Calculated properties

Crystal & Symmetry & Case & Functional & Remark & Result \\
\hline
trigonal VSeTe & P-3m1 & - & PBE+D3(BJ) & doubtful & mean density of states in a window of roughly ±0.2 eV centred on E$_F$ 0.309 states/eV per atom; DOS spin polarization near E$_F$ -34.68 % \\
rhombohedral RuRh & R-3m & neutral vacancy on the ruthenium sublattice, 32-atom cell, Rh-rich & SevenNet-0 (machine-learned potential) & - & energy of formation 1.63 eV \\
monoclinic PtPdSi$_2$ & P2$_1$/m & (010) surface plane, 7.1 Å film & GGA-PBEsol & - & E$_{surf}$ 1.69 J/m² \\
monoclinic Hf$_3$Nb$_2$C$_5$ & C2/m & carbon-site boron (site 3 of 3), 1 in 15 & r²SCAN & - & mean density of states in a window of roughly ±0.4 eV centred on E$_F$ 0.258 states/eV per atom \\